Simulation summary

Within RPBE on r2SCAN geometries, K interstitial in a-Ta39Al14N47 (initially placed in the largest voids and relaxed, averaged over sites) (remark: the same calculation in r2SCAN missed its lab check; a learned potential made the glass; single hops understate the barrier to diffusion) is found to have a lowest single-hop migration barrier of 2.59 eV and a saddle-point energy of the lowest-barrier hop relative to bulk K of 4.96 eV.
Ge interstitial in a-Ta50Si20N30 (initially placed in the largest voids and relaxed, averaged over sites) was studied in PBEsol on r2SCAN geometries (remark: the same calculation in r2SCAN missed its lab check; a learned potential made the glass; the glass settled further at some sites; single hops understate the barrier to diffusion), where its lowest single-hop migration barrier equals 1.54 eV and its saddle-point energy of the lowest-barrier hop relative to bulk Ge equals 2.17 eV.
Within RPBE on r2SCAN geometries, In interstitial in a-Ru70Ta30 (initially placed in the largest voids and relaxed, averaged over sites) (remark: the same calculation in r2SCAN missed its lab check; a learned potential made the glass; other atoms move most in some hops; single hops understate the barrier to diffusion) is found to have a lowest single-hop migration barrier of 1.67 eV.
Within r²SCAN, Zr interstitial in a-Ta50N32O18 (initially placed in the largest voids and relaxed, averaged over sites) (remark: this method missed its lab check; a learned potential made the glass; single hops understate the barrier to diffusion) is found to have a lowest single-hop migration barrier of 1.21 eV.
Be interstitial in a-W64B20N16 (initially placed in the largest voids and relaxed, averaged over sites) was studied in RPBE on r2SCAN geometries (remark: the same calculation in r2SCAN missed its lab check; a learned potential made the glass; single hops understate the barrier to diffusion), where its lowest single-hop migration barrier equals 0.77 eV and its saddle-point energy of the lowest-barrier hop relative to bulk Be equals 0.52 eV.
an extra La atom in amorphous Ir45Ta55 (relaxed from the largest voids, mean over sites) was studied in PBEsol on r2SCAN geometries (remark: the same calculation in r2SCAN missed its lab check; a learned potential made the glass; other atoms move most in some hops; some hops end in hardly any well; single hops understate the barrier to diffusion), where its lowest single-hop migration barrier equals 2.33 eV.
Within PBEsol on r2SCAN geometries, Y interstitial in a-W50Si20N30 (initially placed in the largest voids and relaxed, averaged over sites) (remark: the same calculation in r2SCAN missed its lab check; a learned potential made the glass; other atoms move most in some hops; a lower path may be missing; single hops understate the barrier to diffusion) is found to have a lowest single-hop migration barrier of 2.30 eV.